Ta2NbCrN4 (P3m1), +3.6% biaxial strain in the (0001) plane / PBE (remark: doubtful) / N(E) within ~0.2 eV of EF: 0.495 states/eV per atom / E_strain: 28.09 meV atom⁻¹ / average in-plane normal stress (+ tensile, − compressive): 8.598 GPa
Ni5Ti3 (No. 229) / r2SCAN / N(E) within ~0.2 eV of EF: 1.102 states/eV per atom
ReO3 (P6322), +1.5% biaxial strain in the (0001) plane / RPBE / N(E) within ~0.2 eV of EF: 0.238 states/eV per atom / E_strain: 4.395 meV atom⁻¹ / average in-plane normal stress (+ tensile, − compressive): 4.274 GPa
Ga4NPAs2 (No. 160) / PBE / N(E) within ~0.2 eV of EF: 0.077 states/eV per atom
NbBiBa2O6 (No. 123) / r2SCAN+rVV10 / N(E) within ~0.2 eV of EF: 0.127 states/eV per atom
SiGe2C (No. 115), +1.5% [100] uniaxial strain / SCAN / N(E) within ~0.2 eV of EF: 0.055 states/eV per atom
GaAuSTe (No. 160) / optB86b-vdW / N(E) within ~0.2 eV of EF: 0.131 states/eV per atom
NbRuO4 (No. 65), +2.4% [100] uniaxial strain / LDA / N(E) within ~0.2 eV of EF: 0.822 states/eV per atom / E_strain: 6.613 meV atom⁻¹ / stress along the uniaxial loading direction (positive for tension): 6.975 GPa
FeCo2Ni (P4/mmm), -2% uniaxial strain along [100] / LDA (remark: doubtful) / N(E) within ~0.2 eV of EF: 1.071 states/eV per atom / spin polarization near the Fermi level: -25.69 %
CuO (P42/mmc) / revTPSS / N(E) within ~0.2 eV of EF: 0.554 states/eV per atom / average Fermi velocity: 3.005 10⁵ m/s
Ir2Sc (No. 227), with the lattice vectors of ScNi2 / revPBE / N(E) within ~0.2 eV of EF: 0.525 states/eV per atom
AgGaTe2 (No. 113) / r2SCAN / N(E) within ~0.2 eV of EF: 0.273 states/eV per atom
fluorite-type platinum dialuminide / PBE / N(E) within ~0.2 eV of EF: 0.396 states/eV per atom / average Fermi velocity: 9.988 10⁵ m/s / Hill-averaged shear modulus GH: 38.16 GPa / aggregate Young's modulus Y (VRH): 104.2 GPa / elastic constant C11: 171.1 GPa / elastic constant C12: 108.4 GPa
InBiO2Se (No. 10), at 10 GPa / PBEsol / N(E) within ~0.2 eV of EF: 0.259 states/eV per atom
NbTiGe2 (No. 65), +2.4% [010]/[001] shear strain / LDA / N(E) within ~0.2 eV of EF: 0.546 states/eV per atom
Mo2CeCSi2 (No. 123), under biaxial strain of +1.5% in the (110) plane, other dimensions fixed / r2SCAN (remark: doubtful) / N(E) within ~0.2 eV of EF: 0.780 states/eV per atom
Al2Co6C (No. 123) / PBEsol / N(E) within ~0.2 eV of EF: 1.002 states/eV per atom / spin polarization near the Fermi level: -64.52 % / maximum atom-resolved spin moment: 1.051 μ_B
ZrSnTiSe6 (No. 8) / PBE+D3(BJ) / N(E) within ~0.2 eV of EF: 0.224 states/eV per atom
titanium (No. 225), -3% (110) biaxial strain / optB88-vdW / N(E) within ~0.2 eV of EF: 1.657 states/eV per atom / average Fermi velocity: 3.565 10⁵ m/s / average in-plane normal stress (+ tensile, − compressive): -5.248 GPa
Si2GeSn (P3m1) / PBEsol / N(E) within ~0.2 eV of EF: 0.207 states/eV per atom
FeRuBi2O6 (No. 146), -1.2% (0001) biaxial strain / PBE (remark: not the ground state) / N(E) within ~0.2 eV of EF: 0.679 states/eV per atom / maximum atom-resolved spin moment: 3.444 μ_B / average in-plane normal stress (+ tensile, − compressive): -2.614 GPa
CdI2-type iridium ditelluride, +2% (0001) biaxial strain / LDA / N(E) within ~0.2 eV of EF: 0.615 states/eV per atom / average Fermi velocity: 5.602 10⁵ m/s
Cu3Ni4Co3 (No. 156) / r2SCAN / N(E) within ~0.2 eV of EF: 0.735 states/eV per atom / spin polarization near the Fermi level: -58.97 % / maximum atom-resolved spin moment: 2.003 μ_B
Ti2NaO3 (No. 164), -1.2% [11-20] uniaxial strain / PBE / N(E) within ~0.2 eV of EF: 0.341 states/eV per atom / E_strain: 1.071 meV atom⁻¹ / stress along the uniaxial loading direction (positive for tension): -2.653 GPa